DFT results

Task: estimate the DFT-PBEsol result for ZrAu (Pm$\bar{3}$m).
Answer: avg. NN distance r$_{NN}$ 2.931 Å, cell length a 3.385 Å and mean Zr-site bond distance (CN = 8) 2.931 Å

Q: What does DFT-PBE give for HfTiVN$_{3}$ (P3m1) (on the lattice of HfTiNbN3)?
A: The avg. NN distance r$_{NN}$ is 2.187 Å and the mean V-site bond distance (CN = 6) is 2.175 Å.

Task: estimate the DFT-PBEsol result for L12 Pt$_{3}$Cd (on the lattice of Pt3Zn).
Answer: avg. NN distance r$_{NN}$ 2.740 Å and mean Cd-site bond distance (CN = 12) 2.740 Å

Task: estimate the DFT (r2SCAN) result for Pd$_{4}$Se (P$\bar{4}$2$_{1}$c) (+1.5% uniaxial strain along [001], other dimensions held).
Answer: avg. NN distance r$_{NN}$ 2.475 Å, shortest Pd–neighbor distance in the first coordination shell 2.475 Å and distance from Pd to its farthest first-shell neighbor 3.135 Å

Q: What does DFT-PBEsol give for Hf3ZrO8 (P-42m) (+1% biaxial strain in the (001) plane, other dimensions held)?
A: The avg. NN distance r$_{NN}$ is 2.065 Å and the distance from O to its farthest first-shell neighbor is 2.093 Å.

Q: What does DFT-PBEsol give for Ni2Pt (Immm) (on the lattice of Ru2Pt)?
A: The avg. NN distance r$_{NN}$ is 2.682 Å and the mean Ni-site bond distance (CN = 12) is 2.696 Å.

Q: What does DFT-PBE give for Hf$_{2}$ZrMoC$_{4}$ (C2/m) (+4.5% shear strain between [100] and [010])?
A: The avg. NN distance r$_{NN}$ is 2.232 Å, the shortest Hf–neighbor distance in the first coordination shell is 2.257 Å and the distance from Hf to its farthest first-shell neighbor is 2.358 Å.

Q: What does DFT-PBEsol give for HfVO$_{4}$ (Pc) (+1.5% biaxial strain in the (010) plane, other dimensions held)?
A: The avg. NN distance r$_{NN}$ is 1.911 Å, the shortest Hf–neighbor distance in the first coordination shell is 2.043 Å and the distance from Hf to its farthest first-shell neighbor is 2.271 Å.